{"compound": "HCl-adsorbed GaAs(110) (surface density 6.7 HCl nm⁻², no preadsorbed species)", "system": "cell area 1.35 nm²", "method": "r2SCAN+rVV10", "remark": "a rebuilt layer, which a real surface needn't reach; from a provisional projection", "mean ICOHP of the intact back bonds to As before the modification (lifted surface Ga bonded to 1 Cl of the added atoms) [eV]": -5.55, "mean ICOHP of the intact back bonds to As after the modification (lifted surface Ga bonded to 1 Cl of the added atoms) [eV]": -4.79}